Relaxed structures from a DFT study of As on Si's site at the C core of the Frank partial of vacancy type in SiC (P63mc)

They can include metastable forms and reference structures, such as a clean host or a free molecule. Learned potentials proposed many of the starting structures, and made any amorphous part.

The defect in the dipole's cell (AsC360Si359, net moment 1 μB), relaxed in r2SCAN:
720
Lattice="15.9459 -19.0004 0.0069 16.0182 19.0004 0.1043 0 0 12.3107" pbc="T T T"
Si 19.473 -8.432 0.048
C 14.196 -6.487 0.049
C 21.252 -8.995 0.051
C 19.481 -6.546 0.069
Si 15.984 -5.93 0.066
Si 21.237 -5.861 0.072
C 16.031 -4.059 0.1
C 21.253 -3.999 0.09
C 10.708 -3.705 0.068
Si 17.798 -3.436 0.103
Si 12.553 -3.344 0.102
C 17.871 -1.564 0.137
Si 21.357 -0.906 0.133
C 8.991 2.948 0.101
C 19.49 3.421 0.14
Si 10.764 3.783 0.147
Si 21.254 3.98 0.13
Si 16.037 4.058 0.144
C 10.693 5.622 0.112
Si 7.112 5.757 0.062
C 21.277 5.847 0.101
C 16.01 5.931 0.117
Si 12.467 6.388 0.115
Si 17.774 6.569 0.109
C 7.127 7.658 0.062
C 12.47 8.26 0.095
C 17.768 8.463 0.088
Si 10.662 8.69 0.085
Si 15.994 9.079 0.089
C 10.663 10.567 0.066
C 12.688 -1.514 0.186
Si 10.981 -0.902 0.247
Si 16.136 -0.935 0.151
C 16.119 0.93 0.178
C 21.259 0.918 0.244
Si 19.536 1.548 0.188
Si 14.392 1.552 0.199
C 14.293 3.411 0.156
C 11.056 0.898 0.296
As 9.197 1.064 0.404
Si 6.334 0.228 1.223
C 7.995 -3.328 1.405
C 2.627 -2.903 1.448
Si 4.451 -2.316 1.42
C 4.494 -0.362 1.35
Si 0.786 0.324 1.433
C 25.277 0.463 1.427
C 16.785 -16.753 1.474
C 18.619 -14.2 1.521
C 13.236 -14.036 1.507
Si 15.031 -13.488 1.516
Si 20.403 -13.515 1.547
C 15.043 -11.568 1.544
C 9.732 -11.098 1.521
Si 13.286 -10.823 1.538
C 7.945 -8.389 1.502
Si 11.514 -8.15 1.54
C 6.163 -5.68 1.477
Si 7.967 -5.238 1.462
Si 27.188 0.529 1.519
C 6.354 2.287 1.474
Si 2.66 2.879 1.471
C 20.402 -11.588 1.573
Si 18.607 -10.994 1.561
C 18.599 -9.096 1.58
C 13.267 -8.928 1.555
C 23.925 -8.745 1.601
Si 16.83 -8.456 1.576
Si 22.118 -8.301 1.595
C 16.845 -6.567 1.602
C 22.118 -6.436 1.609
C 11.52 -6.264 1.557
Si 18.612 -5.935 1.611
Si 13.342 -5.835 1.591
Si 23.866 -5.705 1.603
C 18.647 -4.064 1.637
C 13.399 -3.984 1.636
C 23.844 -3.888 1.603
Si 15.186 -3.419 1.645
Si 20.399 -3.401 1.636
Si 9.813 -3.038 1.616
Si 25.493 -2.964 1.598
C 29.111 -2.932 1.578
Si 24.225 -1.086 1.562
C 30.898 -0.306 1.552
C 27.371 2.522 1.576
Si 29.186 3.026 1.585
Si 8.022 3.337 1.643
Si 23.881 3.791 1.586
C 8.027 5.23 1.616
C 23.934 5.645 1.597
Si 25.755 5.999 1.609
Si 9.779 6.11 1.646
Si 20.419 6.502 1.638
C 9.798 7.987 1.627
Si 7.982 8.381 1.605
C 15.123 8.424 1.632
C 20.418 8.388 1.62
Si 23.994 8.717 1.611
Si 13.332 8.948 1.63
Si 18.657 9.073 1.623
C 13.319 10.845 1.609
C 18.641 10.974 1.606
Si 11.511 11.306 1.604
Si 22.201 11.407 1.602
Si 16.858 11.632 1.605
C 11.496 13.218 1.593
C 16.841 13.555 1.586
Si 13.216 14.093 1.587
Si 18.636 14.169 1.579
Si 14.971 16.756 1.564
C 15.276 -1.554 1.689
C 20.489 -1.544 1.668
Si 13.555 -0.918 1.722
Si 18.734 -0.935 1.679
C 13.564 0.925 1.747
C 18.685 0.928 1.721
Si 16.957 1.562 1.714
C 11.678 3.322 1.699
C 16.893 3.439 1.685
C 22.094 3.356 1.672
Si 13.417 3.995 1.691
Si 18.645 4.053 1.677
C 13.372 5.843 1.658
C 18.641 5.93 1.65
Si 15.13 6.539 1.653
C 9.936 -1.198 1.829
Si 11.838 1.513 1.82
Si 22.18 1.499 1.813
C 8.762 -0.172 2.16
C 7.286 -0.584 2.601
Si 7.167 -2.54 2.9
Si 3.559 0.305 2.924
Si 24.469 1.267 2.926
C 14.044 -16.691 3.014
Si 15.871 -16.098 3.019
Si 8.847 -7.855 3.042
C 8.833 -5.952 3.019
Si 5.308 -4.959 3.009
C 5.339 -3.012 2.969
C 1.72 -0.325 2.961
C 3.587 2.237 3
Si 5.398 2.911 3.028
C 15.915 -14.172 3.05
Si 17.711 -13.555 3.063
Si 12.382 -13.298 3.05
C 17.718 -11.636 3.093
C 12.386 -11.382 3.073
Si 15.942 -10.969 3.088
Si 21.263 -10.881 3.121
Si 10.637 -10.572 3.063
C 15.936 -9.073 3.109
C 21.252 -8.995 3.129
C 10.601 -8.677 3.072
Si 14.179 -8.366 3.102
Si 19.473 -8.432 3.125
Si 24.799 -8.035 3.142
C 14.197 -6.487 3.128
C 19.481 -6.546 3.147
C 24.8 -6.167 3.141
Si 15.984 -5.93 3.144
Si 10.662 -5.58 3.098
Si 26.52 -5.258 3.139
C 10.71 -3.712 3.148
Si 22.992 -3.309 3.141
C 26.493 -3.332 3.134
Si 28.159 -2.326 3.114
C 23.154 -1.418 3.125
C 28.072 -0.27 3.073
Si 29.959 0.355 3.091
C 24.704 3.097 3.108
Si 26.543 3.321 3.123
C 5.384 4.872 3.078
C 26.605 5.249 3.145
Si 7.113 5.756 3.145
Si 23.077 6.322 3.145
C 7.127 7.658 3.141
C 23.077 8.202 3.149
C 10.663 10.566 3.144
C 21.303 10.843 3.144
C 15.974 10.982 3.148
Si 14.175 11.556 3.145
Si 19.537 11.581 3.142
C 14.147 13.496 3.128
C 19.526 13.503 3.122
Si 15.927 14.188 3.123
C 15.904 16.117 3.104
Si 17.724 16.749 3.09
Si 21.237 -5.861 3.15
C 16.031 -4.059 3.178
C 21.253 -3.999 3.168
Si 17.798 -3.436 3.181
Si 12.552 -3.341 3.18
C 17.872 -1.565 3.215
Si 16.136 -0.935 3.229
Si 21.357 -0.906 3.211
C 8.985 2.858 3.187
C 14.292 3.41 3.233
C 19.49 3.421 3.218
Si 10.735 3.753 3.228
Si 21.254 3.979 3.208
Si 16.036 4.057 3.221
C 10.688 5.607 3.19
C 21.277 5.847 3.178
C 16.01 5.93 3.195
Si 12.461 6.38 3.194
Si 17.774 6.569 3.187
C 12.469 8.256 3.172
C 17.768 8.462 3.166
Si 10.661 8.689 3.164
Si 21.322 8.95 3.156
Si 15.993 9.079 3.167
C 12.693 -1.514 3.261
Si 10.991 -0.875 3.33
C 16.119 0.93 3.255
C 21.259 0.918 3.321
Si 19.535 1.548 3.266
Si 14.391 1.551 3.278
C 11.04 0.915 3.37
Si 9.227 1.027 3.51
Si 6.34 0.232 4.309
C 4.49 -0.359 4.426
Si 7.969 -5.233 4.541
C 7.997 -3.321 4.483
C 2.627 -2.903 4.526
Si 4.451 -2.311 4.499
Si 0.785 0.324 4.511
C 25.277 0.463 4.505
Si 2.66 2.879 4.549
C 16.784 -16.753 4.552
C 18.618 -14.2 4.598
C 13.236 -14.036 4.584
Si 15.03 -13.488 4.594
Si 20.403 -13.516 4.625
C 15.043 -11.568 4.621
C 9.732 -11.098 4.599
Si 18.607 -10.995 4.639
Si 13.286 -10.823 4.616
C 13.267 -8.929 4.633
C 7.945 -8.388 4.58
Si 11.515 -8.15 4.618
C 11.521 -6.266 4.636
C 6.164 -5.678 4.555
Si 24.225 -1.086 4.64
C 30.898 -0.306 4.63
Si 27.188 0.529 4.597
C 6.347 2.284 4.554
Si 14.97 16.756 4.641
C 20.402 -11.588 4.65
C 18.599 -9.096 4.658
C 23.925 -8.745 4.679
Si 16.83 -8.456 4.654
Si 22.118 -8.302 4.673
C 16.845 -6.567 4.68
C 22.118 -6.437 4.686
Si 18.612 -5.935 4.689
Si 13.341 -5.834 4.669
Si 23.866 -5.705 4.68
C 18.646 -4.064 4.714
C 13.398 -3.983 4.714
C 23.844 -3.888 4.68
Si 15.185 -3.419 4.723
Si 20.399 -3.401 4.713
Si 9.816 -3.018 4.69
Si 25.493 -2.964 4.676
C 29.111 -2.932 4.655
C 20.489 -1.544 4.746
C 27.371 2.522 4.654
Si 29.186 3.026 4.662
Si 8.032 3.31 4.706
C 22.094 3.356 4.75
Si 23.881 3.791 4.664
C 8.029 5.217 4.691
C 23.934 5.644 4.675
C 13.371 5.842 4.736
C 18.641 5.93 4.728
Si 25.755 5.999 4.687
Si 9.778 6.103 4.722
Si 15.128 6.538 4.731
Si 20.419 6.502 4.716
C 9.798 7.983 4.704
Si 7.983 8.38 4.682
C 15.123 8.423 4.709
C 20.418 8.388 4.698
Si 23.994 8.718 4.689
Si 13.331 8.946 4.707
Si 18.657 9.074 4.701
C 13.319 10.843 4.687
C 18.641 10.974 4.684
Si 11.511 11.305 4.681
Si 22.202 11.409 4.681
Si 16.858 11.632 4.683
C 11.496 13.218 4.671
C 16.841 13.555 4.664
Si 13.216 14.093 4.665
Si 18.636 14.17 4.657
C 15.277 -1.554 4.767
Si 13.555 -0.917 4.8
Si 18.733 -0.935 4.757
C 13.564 0.926 4.826
C 18.685 0.928 4.799
Si 16.957 1.561 4.792
C 11.677 3.321 4.777
C 16.893 3.439 4.763
Si 13.412 3.993 4.768
Si 18.645 4.052 4.754
C 9.95 -1.183 4.887
Si 11.831 1.508 4.885
Si 22.18 1.499 4.891
C 8.761 -0.076 5.13
C 7.283 -0.562 5.683
C 5.344 -3.005 6.047
Si 7.176 -2.516 5.977
C 1.719 -0.325 6.038
Si 3.559 0.305 6
Si 24.469 1.267 6.004
C 14.044 -16.691 6.092
Si 15.871 -16.098 6.097
C 15.915 -14.172 6.128
Si 17.711 -13.555 6.141
Si 12.382 -13.298 6.128
Si 10.637 -10.572 6.141
Si 8.847 -7.854 6.119
C 8.833 -5.951 6.097
Si 5.311 -4.953 6.086
C 3.585 2.237 6.079
Si 5.397 2.91 6.104
C 17.718 -11.636 6.171
C 12.386 -11.382 6.151
Si 15.942 -10.969 6.166
Si 21.264 -10.882 6.198
C 15.936 -9.073 6.186
C 21.253 -8.996 6.206
C 10.601 -8.677 6.15
Si 14.179 -8.366 6.179
Si 19.473 -8.432 6.203
Si 24.799 -8.035 6.219
C 14.196 -6.487 6.205
C 19.481 -6.546 6.224
C 24.8 -6.167 6.218
Si 15.984 -5.929 6.222
Si 21.237 -5.862 6.228
Si 10.661 -5.575 6.174
Si 26.52 -5.258 6.216
C 21.253 -3.999 6.246
C 10.708 -3.708 6.224
Si 22.992 -3.309 6.219
C 26.493 -3.332 6.212
Si 28.159 -2.326 6.191
C 23.154 -1.418 6.202
C 28.072 -0.27 6.151
Si 29.959 0.355 6.169
C 24.704 3.096 6.186
Si 26.543 3.321 6.2
C 5.383 4.871 6.155
C 26.605 5.249 6.223
Si 7.115 5.75 6.217
Si 23.077 6.323 6.222
C 7.128 7.655 6.217
C 23.077 8.202 6.227
C 12.469 8.255 6.25
C 17.768 8.462 6.243
Si 10.661 8.687 6.24
Si 21.322 8.95 6.233
Si 15.993 9.079 6.244
C 10.663 10.566 6.221
C 21.304 10.844 6.222
C 15.974 10.982 6.225
Si 14.175 11.556 6.222
Si 19.538 11.583 6.219
C 14.147 13.495 6.206
C 19.528 13.505 6.199
Si 15.927 14.188 6.2
C 15.904 16.117 6.181
Si 17.724 16.749 6.167
C 16.031 -4.059 6.256
Si 17.797 -3.436 6.259
Si 12.55 -3.338 6.257
C 17.872 -1.565 6.293
C 12.691 -1.511 6.339
Si 16.136 -0.935 6.307
Si 21.356 -0.906 6.289
C 16.119 0.93 6.333
Si 19.535 1.548 6.344
C 8.987 2.863 6.267
C 14.291 3.41 6.311
C 19.49 3.421 6.295
Si 10.733 3.75 6.304
Si 21.253 3.979 6.286
Si 16.035 4.057 6.299
C 10.688 5.606 6.268
C 21.277 5.847 6.256
C 16.01 5.93 6.272
Si 12.46 6.379 6.27
Si 17.774 6.569 6.264
Si 10.983 -0.873 6.395
C 11.039 0.916 6.446
C 21.258 0.918 6.399
Si 14.39 1.551 6.354
Si 9.221 1.024 6.553
Si 6.344 0.232 7.379
C 4.49 -0.358 7.503
C 16.784 -16.753 7.63
C 6.165 -5.676 7.632
Si 7.969 -5.229 7.617
C 7.997 -3.318 7.56
C 2.627 -2.903 7.603
Si 4.452 -2.309 7.575
Si 0.785 0.324 7.589
C 25.277 0.463 7.582
C 6.347 2.286 7.632
Si 2.659 2.879 7.626
C 18.618 -14.2 7.676
C 13.236 -14.036 7.662
Si 15.031 -13.488 7.672
Si 20.403 -13.516 7.701
C 15.043 -11.568 7.699
C 20.402 -11.588 7.728
C 9.732 -11.098 7.677
Si 18.607 -10.994 7.716
Si 13.286 -10.822 7.694
C 18.599 -9.096 7.735
C 13.266 -8.928 7.711
Si 16.83 -8.456 7.732
C 7.945 -8.388 7.658
Si 11.514 -8.148 7.696
C 11.52 -6.263 7.713
Si 13.341 -5.833 7.746
C 29.111 -2.932 7.733
Si 24.225 -1.086 7.717
C 30.897 -0.306 7.708
Si 27.188 0.529 7.675
C 27.371 2.522 7.732
Si 29.186 3.026 7.74
Si 23.881 3.791 7.742
C 11.496 13.218 7.748
C 16.841 13.555 7.742
Si 13.216 14.093 7.742
Si 18.637 14.171 7.734
Si 14.97 16.756 7.719
C 23.925 -8.746 7.756
Si 22.118 -8.302 7.75
C 16.845 -6.567 7.757
C 22.118 -6.437 7.764
Si 18.612 -5.935 7.766
Si 23.866 -5.705 7.758
C 18.646 -4.064 7.792
C 13.397 -3.982 7.792
C 23.844 -3.889 7.758
Si 15.185 -3.418 7.8
Si 20.399 -3.401 7.791
Si 9.815 -3.015 7.764
Si 25.493 -2.964 7.753
C 15.276 -1.554 7.845
C 20.489 -1.544 7.824
Si 18.733 -0.935 7.835
Si 8.031 3.313 7.774
C 16.893 3.439 7.84
C 22.094 3.356 7.827
Si 13.413 3.993 7.845
Si 18.645 4.052 7.832
C 8.028 5.22 7.769
C 23.934 5.645 7.753
C 13.372 5.842 7.813
C 18.641 5.93 7.806
Si 25.755 5.999 7.764
Si 9.777 6.103 7.797
Si 15.129 6.538 7.808
Si 20.419 6.502 7.793
C 9.798 7.983 7.782
Si 7.983 8.38 7.758
C 15.123 8.424 7.787
C 20.418 8.388 7.775
Si 23.994 8.718 7.767
Si 13.331 8.946 7.784
Si 18.657 9.074 7.778
C 13.319 10.844 7.764
C 18.642 10.975 7.762
Si 11.511 11.305 7.758
Si 22.202 11.41 7.758
Si 16.858 11.633 7.76
Si 13.553 -0.916 7.874
C 13.564 0.926 7.905
C 18.685 0.928 7.877
Si 16.956 1.561 7.87
C 11.678 3.322 7.855
C 9.947 -1.181 7.962
Si 11.83 1.509 7.954
Si 22.18 1.499 7.968
C 8.76 -0.074 8.195
C 7.278 -0.56 8.763
C 5.344 -3.005 9.124
Si 7.175 -2.516 9.052
C 1.719 -0.325 9.116
Si 3.559 0.305 9.075
Si 24.469 1.267 9.081
C 14.044 -16.691 9.17
Si 15.871 -16.098 9.175
C 15.915 -14.172 9.206
Si 17.711 -13.555 9.219
Si 12.382 -13.298 9.205
C 17.718 -11.636 9.249
C 12.386 -11.382 9.228
Si 15.942 -10.968 9.243
Si 10.637 -10.572 9.219
C 10.601 -8.676 9.228
Si 8.848 -7.854 9.196
C 8.833 -5.951 9.174
Si 5.311 -4.953 9.164
C 28.072 -0.27 9.228
Si 29.959 0.355 9.247
C 3.586 2.237 9.156
Si 5.397 2.912 9.177
C 5.383 4.872 9.233
Si 17.724 16.75 9.244
Si 21.263 -10.881 9.275
C 15.936 -9.073 9.264
C 21.252 -8.995 9.284
Si 14.179 -8.366 9.257
Si 19.473 -8.432 9.28
Si 24.799 -8.035 9.297
C 14.196 -6.487 9.282
C 19.481 -6.546 9.302
C 24.8 -6.167 9.296
Si 15.984 -5.929 9.299
Si 21.237 -5.861 9.305
Si 10.661 -5.574 9.251
Si 26.52 -5.258 9.294
C 16.031 -4.059 9.334
C 21.253 -3.999 9.323
C 10.707 -3.704 9.302
Si 17.797 -3.436 9.337
Si 12.55 -3.338 9.335
Si 22.992 -3.309 9.297
C 26.493 -3.332 9.29
Si 28.159 -2.326 9.269
C 23.154 -1.418 9.28
C 8.987 2.87 9.341
C 24.704 3.097 9.264
Si 26.543 3.321 9.278
C 26.605 5.249 9.3
C 10.689 5.609 9.345
Si 7.113 5.756 9.291
C 21.277 5.847 9.334
C 16.01 5.93 9.35
Si 23.077 6.323 9.3
Si 12.462 6.381 9.347
Si 17.774 6.569 9.342
C 7.127 7.658 9.295
C 23.077 8.202 9.304
C 12.469 8.256 9.328
C 17.768 8.463 9.321
Si 10.661 8.689 9.317
Si 21.322 8.95 9.311
Si 15.994 9.079 9.321
C 10.663 10.566 9.299
C 21.304 10.844 9.299
C 15.974 10.982 9.303
Si 14.175 11.556 9.299
Si 19.538 11.583 9.297
C 14.148 13.496 9.283
C 19.528 13.505 9.277
Si 15.927 14.188 9.278
C 15.904 16.117 9.259
C 17.871 -1.564 9.371
C 12.689 -1.51 9.417
Si 16.135 -0.935 9.385
Si 21.357 -0.906 9.366
C 16.118 0.93 9.412
Si 19.535 1.548 9.422
Si 14.39 1.551 9.43
C 14.292 3.41 9.388
C 19.49 3.421 9.373
Si 10.736 3.756 9.378
Si 21.254 3.979 9.363
Si 16.036 4.057 9.376
Si 10.982 -0.873 9.466
C 11.036 0.917 9.521
C 21.259 0.918 9.477
Si 9.223 1.036 9.596
Si 6.337 0.229 10.45
C 7.997 -3.321 10.637
C 4.489 -0.359 10.581
C 16.784 -16.753 10.708
C 13.236 -14.036 10.74
Si 15.03 -13.487 10.749
C 7.945 -8.388 10.735
C 6.164 -5.677 10.71
Si 7.969 -5.233 10.694
C 2.627 -2.903 10.681
Si 4.451 -2.311 10.652
Si 0.786 0.324 10.666
C 25.277 0.463 10.66
C 6.35 2.288 10.71
Si 2.66 2.879 10.704
C 18.619 -14.2 10.754
Si 20.403 -13.515 10.779
C 15.043 -11.568 10.777
C 20.402 -11.587 10.806
C 9.732 -11.098 10.754
Si 18.607 -10.994 10.794
Si 13.286 -10.822 10.771
C 18.599 -9.096 10.813
C 13.266 -8.928 10.788
C 23.925 -8.745 10.834
Si 16.83 -8.456 10.809
Si 22.118 -8.301 10.828
Si 11.514 -8.149 10.773
C 16.845 -6.567 10.835
C 22.118 -6.436 10.842
C 11.52 -6.263 10.79
Si 18.612 -5.935 10.844
Si 13.341 -5.834 10.823
Si 23.866 -5.705 10.836
C 23.844 -3.888 10.836
Si 9.812 -3.018 10.843
Si 25.493 -2.964 10.831
C 29.111 -2.932 10.811
Si 24.225 -1.086 10.795
C 30.898 -0.305 10.786
Si 27.188 0.529 10.753
C 27.371 2.522 10.809
Si 29.186 3.026 10.818
Si 8.018 3.332 10.83
Si 23.881 3.791 10.819
C 8.027 5.229 10.846
C 23.934 5.645 10.83
Si 25.755 5.999 10.842
Si 7.982 8.382 10.836
Si 23.994 8.718 10.844
C 13.319 10.845 10.842
C 18.641 10.974 10.839
Si 11.511 11.306 10.836
Si 22.202 11.409 10.835
Si 16.858 11.633 10.838
C 11.496 13.218 10.826
C 16.841 13.555 10.819
Si 13.216 14.093 10.82
Si 18.637 14.17 10.811
Si 14.971 16.756 10.796
C 18.646 -4.064 10.87
C 13.398 -3.982 10.869
Si 15.186 -3.419 10.878
Si 20.399 -3.401 10.869
C 15.274 -1.554 10.924
C 20.489 -1.544 10.901
Si 18.734 -0.935 10.912
Si 16.957 1.562 10.947
C 11.68 3.323 10.932
C 16.894 3.439 10.918
C 22.094 3.356 10.905
Si 13.419 3.995 10.922
Si 18.645 4.053 10.909
C 13.372 5.844 10.891
C 18.641 5.93 10.883
Si 9.779 6.11 10.872
Si 15.13 6.539 10.885
Si 20.419 6.502 10.871
C 9.797 7.987 10.859
C 15.124 8.424 10.864
C 20.418 8.388 10.853
Si 13.332 8.948 10.862
Si 18.657 9.074 10.856
C 9.943 -1.174 11.045
Si 13.552 -0.918 10.951
C 13.562 0.925 10.985
C 18.685 0.928 10.955
Si 11.835 1.512 11.019
Si 22.18 1.499 11.046
C 8.746 -0.096 11.245
C 7.276 -0.575 11.831
Si 7.173 -2.529 12.13
C 14.044 -16.691 12.248
Si 5.309 -4.957 12.241
C 5.342 -3.008 12.202
C 1.721 -0.325 12.195
Si 3.56 0.305 12.154
Si 24.469 1.268 12.159
C 3.588 2.237 12.234
Si 15.871 -16.098 12.252
C 15.915 -14.172 12.283
Si 17.711 -13.555 12.296
Si 12.382 -13.298 12.283
C 17.718 -11.636 12.326
C 12.386 -11.382 12.306
Si 15.942 -10.969 12.321
Si 10.637 -10.572 12.296
C 15.936 -9.073 12.341
C 10.601 -8.677 12.305
Si 14.179 -8.366 12.334
Si 8.847 -7.856 12.274
C 8.834 -5.952 12.251
Si 10.661 -5.577 12.328
Si 28.159 -2.326 12.347
C 28.072 -0.27 12.306
Si 29.959 0.355 12.324
Si 5.398 2.913 12.257
C 24.704 3.097 12.341
C 5.384 4.872 12.311
C 15.904 16.117 12.337
Si 17.725 16.749 12.322
Si 21.263 -10.88 12.353
Si 24.798 -8.034 12.375
C 24.8 -6.167 12.374
Si 26.52 -5.258 12.372
Si 22.992 -3.309 12.374
C 26.493 -3.332 12.367
C 23.154 -1.418 12.358
Si 26.543 3.321 12.356
C 26.605 5.249 12.378
Si 23.077 6.323 12.378
C 23.077 8.202 12.382
Si 21.322 8.95 12.388
C 21.303 10.843 12.376
C 15.974 10.982 12.38
Si 14.175 11.556 12.377
Si 19.538 11.582 12.374
C 14.147 13.496 12.361
C 19.527 13.504 12.354
Si 15.927 14.188 12.355
